Computed values

α-cristobalite SiO$_{2}$(101) with a single-silanol density of 4.9 × 10^14 cm⁻², etch step (*NH)2(*O)SiF + HF(g) → (*NH)(*O)SiF2···*NH2 (HF adding across the Si-N back bond; NH in place of two of the site's O neighbours), cell area 1.63 nm² by r2SCAN+rVV10 (remark: not checked against measurements) → adsorption energy before reaction (negative if bound) -0.61 eV, reaction energy relative to the separated reactants -0.42 eV, energy of reaction at the most stable site found, referenced to the separated reactants -0.62 eV
the first transition state in the aqueous cleavage of the Si-Si bond of Si(OSiH3)(SiH3)(OH)-SiH3 (a cluster model of silicon with oxygen) by HF, 3 further explicit waters, etchant at 1 mol/L, associative path; at this point: Si-F forms and 2 H transfers by B3LYP-D4/C-PCM → Si–Si(leaving group) distance 2.348 Å, unsigned wavenumber of the imaginary mode 533 cm⁻¹, bond-forming Si–F distance 2.054 Å, ∠(forming bond, bond to LG) 81 deg
SiH(ads) on NiSi(111) with Ni/Si termination by rev-vdW-DF2 (remark: this method missed its lab check) → formation energy referenced to gas-phase SiH$_{4}$ and H$_{2}$ -1.02 eV
a-InGaZnO$_{4}$ (6.9 OH/nm²), N atom (in C2H7InNO; bonded to 2 C and In, and to Ga of the surface) of the adsorbed product of the step O-In(NMe2)2* + H2O → O-In(NMe2)(OH)* + HNMe2 (earlier: In(NMe2)3 monomer binds at O-H and loses NMe2 as HNMe2), surface coverage 0.86 nm⁻² by PBEsol ΔSCF on r2SCAN+rVV10 geometries (remark: its lab check passed, but had no case like this; one small patch, and a learned potential made the glass; the surface is metastable, as it has a lower form; the product may have lower forms) → N 1s binding energy (referenced to the vacuum level of the adsorbate-free surface, calibrated to one measured line) 403.91 eV
slab model of the tetragonal HfO$_{2}$ (112) surface (P42/nmc, free-standing, 8 cation layers), 1 adsorbed HF per face per 36 Å² surface unit cell, indices based on a 3.6 × 3.6 × 5.2 Å unit cell by one-shot HSE06 on r2SCAN+rVV10 orbitals and geometries (remark: not checked against measurements; it may have no barrier to the lower form; sensitive to the arrangement of H; only metastable) → ΔIP vs. bare film (bulk VBM reference, mean of both surfaces) 2.48 eV
amorphous In-Zn oxide (In:Zn = 1:1), O atom (bonded to 2 In and 2 Zn; 2.88 Å from the defect) at an O vacancy holding two H (charge +2; as one H on metal and a hydroxyl; the missing O was bonded to 2 In and 1 Zn; nearest metals Zn at 1.9 Å, In at 2.0 Å, In at 2.3 Å, In at 3.2 Å and In at 3.4 Å) by HSE06 on r2SCAN geometries (remark: such values missed their lab check; a learned potential made the glass) → nuclear quadrupole coupling constant C_Q of ¹⁷O 2.33 MHz
perovskite cell of 4 SrTiO$_{3}$ units with 1 of its titanium atoms replaced by hafnium, pseudomorphic (110) layer, equibiaxial strain 0%, crystal symmetry P1 by r2SCAN+rVV10 (remark: not checked against measurements; for one orientation of the dopants) → average Sr bond length 2.733 Å, minimum bond length around Sr 2.538 Å, ECoN(Sr) 10.7, maximum Sr displacement from the ideal position 0.10 Å, average Hf bond length 2.052 Å, minimum bond length around Hf 2.037 Å
reaction HF + GeF$_{2}$(SiH$_{3}$)$_{2}$ → GeF$_{3}$(SiH$_{3}$) + SiH$_{4}$ in aqueous solution, 1 M undissociated species in pure water, implicit solvent only by ωB97M-V/SMD//B3LYP-D4 (remark: checked against only a few measurements; the continuum hydrates HF too weakly) → ΔG$_{rxn}$ at 25 °C -58.6 kJ/mol, electronic energy change of the reaction -50.9 kJ/mol